First-principles data

According to rev-vdW-DF2, O2(ad) → 2 O(ad) on the Me-amd-precovered Ru(0001) surface, 3.1 Me-amd per nm² (1.59 nm² cell, Me-amd: N,N'-dimethylacetamidinate) has an O–O separation in the transition state of the bond undergoing scission of 1.65 Å, a magnitude of the imaginary frequency at the transition state in the rigid-slab approximation of 439 cm⁻¹, a q_Bader(ads) at the TS of -1.11 e and a zero-point energy contribution to the forward activation barrier of -0.03 eV.